Simulation summary

| Crystal | Space group | System | Theory | Remark | Result |
|---|---|---|---|---|---|
| nitrogen vacancy near the interface of silicon (001) with Si3N4 | - | 3-coordinated site (all Si) in amorphous Si3N4, 4.3 Å away from interface 2 | HISS | one site in one model; the same calculation in HSE06 missed its lab check | energy of the +1/0 charge transition level above the valence-band maximum of silicon 0.83 eV |
| Ga substituting for one Si atom at a depth of 1.4 Å in Si-terminated NiSi2(111) | - | - | rev-vdW-DF2 | - | signed vertical distance of Ga above the clean slab's top atoms -1.45 Å; off-centre displacement of the gallium atom 0.01 Å; Ga–Ni nearest-neighbour distance 2.39 Å; Ga–Si nearest-neighbour distance 2.66 Å; q_Bader(Ga) 0.39 e; largest shift in a host atom's position 0.08 Å |
| Si vacancy with added 2 H near the interface of SiO2 on Si(001) (model 3) | - | depth in Si = 3.4 Å, relative to interface 1 | r2SCAN | one site in one model; includes a wider rearrangement of the stack; not checked against measurements | binding energy (positive if bound) relative to 2 separate atoms of interstitial H 8.3 Å into the Si (Fermi level at the CBM of Si) 4.02 eV |
| the reaction SiClF* → SiF* + Cl* on Si/Ti-terminated Ti5Si3(0001) | - | - | r2SCAN+rVV10//rev-vdW-DF2 | the same calculation in rev-vdW-DF2 missed its lab check; run without spin, with rev-vdW-DF2's change with spin added; the program warned about an electronic state; the barrier may be too low, as DFT didn't follow the whole path | activation energy from the adsorbed reactant 0.53 eV |
| the reaction COOH* → CO* + OH* on Ni(111) | - | - | RPBE//rev-vdW-DF2 | - | activation energy from the adsorbed reactant 0.42 eV |
| amorphous In-Zn-O with In:Zn = 5:1 | - | O atom (of a hydroxyl; neighbours In at 2.10 Å (which has 4 O), In at 2.29 Å (6 O), In at 2.38 Å (6 O); H at 1.002 Å; 1.0 Å from the defect) at interstitial H (charge +1; as a hydroxyl; nearest metals In at 2.5 Å, In at 2.7 Å, In at 2.8 Å, In at 2.8 Å and In at 2.9 Å) | r2SCAN | not checked against measurements; a learned potential made the glass; without the cell's charged background, about 0.2 eV higher per unit of positive charge; with the core hole its sign may differ | O 1s binding energy shift in the initial-state approximation, relative to the O mean in the pristine film 0.92 eV; initial-state chemical shift of the O 1s XPS binding energy from the same atom's defect-free value 1.35 eV |
| benzene adsorbed on amorphous Si2N2O with 1.7 NH2, 3.4 OH and 3.4 NH per nm² | - | molecularly adsorbed at 0.85 per nm² | RPBE-D3//r2SCAN+rVV10 | not checked against measurements; one small patch, and a learned potential made the glass; the surface is metastable, as it has a lower form | E_ads (negative for stable adsorption) -0.52 eV |
| gas-phase reaction InMe2(NEt2) → InMe2 + NEt2 | - | - | CCSD(T)//PBE0-D3(BJ) | not checked against measurements | BDE at 298 K 269.4 kJ/mol |
| TiO2:Ca,F (rutile, 1 Ca_Ti + 2 F_O in 8 f.u.) | - | energetically most favorable arrangement found, stress-free (P1), referred to the ideal rutile cell with a ≤ b | PBEsol | the same calculation in PBEsol on the r2SCAN+rVV10 structure missed its lab check | optical dielectric constant along the a axis 5.92; ε_∞ (E ∥ b) 5.79; high-frequency dielectric constant along c 6.72 |
| hexagonal GaN (gallium mononitride) | No. 186 | Al substituting for Ga at the I2 intrinsic stacking fault on (0001), net charge 0 e | PBEsol on r2SCAN geometries | not checked against measurements | segregation energy at the site closest to the fault plane (negative = bound) 0.014 eV; segregation energy at the lowest-energy site near the fault (negative = bound) 0.001 eV |
| B20 cobalt monosilicide | No. 198 | Li_Co | PBEsol | not checked against measurements | minimum principal component of the elastic dipole tensor (positive = expansive) 2.0 eV; median of the three elastic dipole tensor eigenvalues (positive when the crystal tends to expand) 2.0 eV; P_1 (elastic dipole principal values ordered P_1 ≥ P_2 ≥ P_3, positive for dilatation of the crystal) 4.7 eV |
| sphalerite-structure AlN:In (41.7 at.% of cations) | - | no applied stress, one SQS realization with cell contents Al28In20N48 | HSE06 on r2SCAN+rVV10 geometries | not checked against measurements | valence-band maximum relative to that of the wurtzite phase, aligned at the anions 0.06 eV; LUMO level relative to the wurtzite phase's LUMO, aligned at the anions -0.17 eV |